First-principles data

| crystal | symmetry | theory | remark | top zone-centre optical mode [cm-1] |
|---|---|---|---|---|
| Cd4Te3S | Pm-3m | DFT-PBEsol | without LO-TO splitting | 148 |
| Co2 Fe1 Pd3 | Pmm2 | EAM (force field) | without LO-TO splitting | 253 |
| Ba1 Pd1 Sb1 | P63/mmc | PET-OMat-S (machine-learned potential) | without LO-TO splitting | 174 |
| Au2 Co1 Ni2 | I4mm | EAM (force field) | without LO-TO splitting | 241 |